According to r²SCAN shifted to the HSE06 gap, Ag2SnF7 (space group C2/c) has a refractive index in the long-wavelength limit of 2.71, an electronic dielectric constant of 7.35, a double refraction at long wavelengths of 2.331, a refractive-index anisotropy at 589 nm of 1.051, a direct optical absorption onset E_onset at 1 μm⁻¹ of 0.84 eV and a calculated absorption edge offset above E_g of 0.09 eV.
According to r²SCAN+U shifted to the HSE06 gap, orthorhombic YCrWO6 (space group Pna21, orthorhombic) has a refractive index in the long-wavelength limit of 2.20, an electronic dielectric constant of 4.85, a refractive index at 589 nm of 2.27, a double refraction at long wavelengths of 0.096, a refractive-index anisotropy at 589 nm of 0.116 and a V_d of 23.
According to r²SCAN shifted to the HSE06 gap, Sr3Os2O10 (space group C2/m) has a refractive index in the long-wavelength limit of 2.63, an electronic dielectric constant of 6.92, a refractive index at 589 nm of 4.10, a double refraction at long wavelengths of 0.738, a refractive-index anisotropy at 589 nm of 3.187 and a direct optical absorption onset E_onset at 1 μm⁻¹ of 1.57 eV.
According to r²SCAN shifted to the HSE06 gap, Ba3CuPu2O9 (space group C2/m) has a refractive index in the long-wavelength limit of 2.22, an electronic dielectric constant of 4.95, a refractive index at 589 nm of 2.33, a double refraction at long wavelengths of 0.036, a refractive-index anisotropy at 589 nm of 0.042 and a direct optical absorption onset E_onset at 1 μm⁻¹ of 2.91 eV.
At the r²SCAN shifted to the HSE06 gap level, orthorhombic Gd5Y3O12 (space group I212121, orthorhombic) shows a refractive index in the long-wavelength limit of 1.93, an electronic dielectric constant of 3.73, a refractive index at 589 nm of 1.96, a double refraction at long wavelengths of 0.000, a refractive-index anisotropy at 589 nm of 0.000 and a V_d of 42.
According to r²SCAN shifted to the HSE06 gap, α-Ga4GeO8 has a refractive index in the long-wavelength limit of 1.83, an electronic dielectric constant of 3.35, a refractive index at 589 nm of 1.86, a double refraction at long wavelengths of 0.044, a refractive-index anisotropy at 589 nm of 0.043 and a V_d of 47.
According to r²SCAN+U+rVV10 shifted to the HSE06 gap, triclinic Ge2MoF8 (space group P-1, triclinic) has a refractive index in the long-wavelength limit of 1.75, an electronic dielectric constant of 3.05, a refractive index at 589 nm of 1.79, a double refraction at long wavelengths of 0.100, a refractive-index anisotropy at 589 nm of 0.118 and a direct optical absorption onset E_onset at 1 μm⁻¹ of 3.25 eV.
As measured, NaCaAlF6·H2O (P21/c) has a refractive index of 1.414 (thomsenolite, at 589 nm, single listed value) and a size of the birefringence of 0.008 (thomsenolite, single crystal, at 589 nm). According to r²SCAN shifted to the HSE06 gap, NaCaAlF6·H2O (space group P21/c) has a refractive index in the long-wavelength limit of 1.42, an electronic dielectric constant of 2.01, a refractive index at 589 nm of 1.42, a double refraction at long wavelengths of 0.013, a refractive-index anisotropy at 589 nm of 0.013 and a V_d of 120.
According to r²SCAN shifted to the HSE06 gap, Rb3Y2InO6 (space group C2/m) has a refractive index in the long-wavelength limit of 1.85, an electronic dielectric constant of 3.44, a refractive index at 589 nm of 1.89, a double refraction at long wavelengths of 0.065, a refractive-index anisotropy at 589 nm of 0.072 and a V_d of 36.
According to r²SCAN+rVV10 shifted to the HSE06 gap, triclinic C18H16Cl2N4Pd (space group P-1, triclinic) has a refractive index in the long-wavelength limit of 1.82, an electronic dielectric constant of 3.30, a refractive index at 589 nm of 1.86, a double refraction at long wavelengths of 0.302, a refractive-index anisotropy at 589 nm of 0.328 and a V_d of 27.
At the r²SCAN shifted to the HSE06 gap + SOC level, monoclinic BiRuTe (space group P21/c, monoclinic) shows a refractive index in the long-wavelength limit of 4.80, an electronic dielectric constant of 23.1, a refractive index at 589 nm of 5.08, a double refraction at long wavelengths of 0.237, a refractive-index anisotropy at 589 nm of 1.304 and a direct optical absorption onset E_onset at 1 μm⁻¹ of 0.90 eV.
At the r²SCAN shifted to the HSE06 gap + SOC level, orthorhombic K4TlBr5 (space group Immm, orthorhombic) shows a refractive index in the long-wavelength limit of 1.75, an electronic dielectric constant of 3.06, a refractive index at 589 nm of 1.80, a double refraction at long wavelengths of 0.033, a refractive-index anisotropy at 589 nm of 0.049 and a V_d of 21.
According to r²SCAN shifted to the HSE06 gap, monoclinic Al2GeO4(OH)2 (space group C2/c, monoclinic) has a refractive index in the long-wavelength limit of 1.68, an electronic dielectric constant of 2.82, a refractive index at 589 nm of 1.69, a double refraction at long wavelengths of 0.029, a refractive-index anisotropy at 589 nm of 0.029 and a V_d of 71.
At the r²SCAN shifted to the HSE06 gap level, monoclinic ErBiO4 (space group C2/c, monoclinic) shows a refractive index in the long-wavelength limit of 2.25, an electronic dielectric constant of 5.06, a refractive index at 589 nm of 2.43, a double refraction at long wavelengths of 0.124, a refractive-index anisotropy at 589 nm of 0.136 and a direct optical absorption onset E_onset at 1 μm⁻¹ of 2.31 eV.
At the r²SCAN+rVV10 shifted to the HSE06 gap level, monoclinic Cs2Ag2US4 (space group C2/m, monoclinic) shows a refractive index in the long-wavelength limit of 2.26, an electronic dielectric constant of 5.10, a refractive index at 589 nm of 2.39, a double refraction at long wavelengths of 0.160, a refractive-index anisotropy at 589 nm of 0.231 and a direct optical absorption onset E_onset at 1 μm⁻¹ of 2.53 eV.
At the r²SCAN shifted to the HSE06 gap level, trigonal Cs3PuNb2O8 (space group P-3m1, trigonal) shows a refractive index in the long-wavelength limit of 1.78, an electronic dielectric constant of 3.17, a refractive index at 589 nm of 1.81, a double refraction at long wavelengths of 0.018, a refractive-index anisotropy at 589 nm of 0.017 and a V_d of 39.
According to r²SCAN shifted to the HSE06 gap, orthorhombic RbLiZrS3 (space group Cmcm, orthorhombic) has a refractive index in the long-wavelength limit of 2.39, an electronic dielectric constant of 5.73, a refractive index at 589 nm of 2.65, a double refraction at long wavelengths of 0.276, a refractive-index anisotropy at 589 nm of 0.480 and a direct optical absorption onset E_onset at 1 μm⁻¹ of 2.47 eV.
At the r²SCAN shifted to the HSE06 gap + SOC level, trigonal Na2PtC2 (space group P-3m1, trigonal) shows a refractive index in the long-wavelength limit of 3.12, an electronic dielectric constant of 9.76, a refractive index at 589 nm of 2.58, a double refraction at long wavelengths of 2.175, a refractive-index anisotropy at 589 nm of 0.831 and a direct optical absorption onset E_onset at 1 μm⁻¹ of 0.78 eV.
At the r²SCAN shifted to the HSE06 gap level, orthorhombic BaCuScSe3 (space group Cmcm, orthorhombic) shows a refractive index in the long-wavelength limit of 2.68, an electronic dielectric constant of 7.20, a refractive index at 589 nm of 3.01, a double refraction at long wavelengths of 0.160, a refractive-index anisotropy at 589 nm of 0.207 and a direct optical absorption onset E_onset at 1 μm⁻¹ of 2.16 eV.
At the r²SCAN shifted to the HSE06 gap level, SrSn(AsO4)2 (space group P-3) shows a refractive index in the long-wavelength limit of 1.76, an electronic dielectric constant of 3.11, a refractive index at 589 nm of 1.79, a double refraction at long wavelengths of 0.026, a refractive-index anisotropy at 589 nm of 0.027 and a V_d of 47.
According to r²SCAN shifted to the HSE06 gap, tetragonal Mn2ZrSe4 (space group P4122, tetragonal) has a refractive index in the long-wavelength limit of 2.93, an electronic dielectric constant of 8.58, a refractive index at 589 nm of 3.44, a double refraction at long wavelengths of 0.015, a refractive-index anisotropy at 589 nm of 0.093 and a direct optical absorption onset E_onset at 1 μm⁻¹ of 1.64 eV.
At the r²SCAN shifted to the HSE06 gap level, tetragonal BaPr2CuO5 (space group P4/mbm, tetragonal) shows a refractive index in the long-wavelength limit of 2.09, an electronic dielectric constant of 4.37, a refractive index at 589 nm of 2.15, a double refraction at long wavelengths of 0.015, a refractive-index anisotropy at 589 nm of 0.028 and a V_d of 27.
At the r²SCAN+rVV10 shifted to the HSE06 gap level, triclinic C9H13ClN2O5 (space group P-1, triclinic) shows a refractive index in the long-wavelength limit of 1.68, an electronic dielectric constant of 2.82, a refractive index at 589 nm of 1.71, a double refraction at long wavelengths of 0.217, a refractive-index anisotropy at 589 nm of 0.244 and a V_d of 30.
According to r²SCAN+rVV10 shifted to the HSE06 gap, monoclinic AgHgBr2Cl (space group P21/m, monoclinic) has a refractive index in the long-wavelength limit of 2.14, an electronic dielectric constant of 4.56, a refractive index at 589 nm of 2.31, a double refraction at long wavelengths of 0.389, a refractive-index anisotropy at 589 nm of 0.612 and a direct optical absorption onset E_onset at 1 μm⁻¹ of 1.91 eV.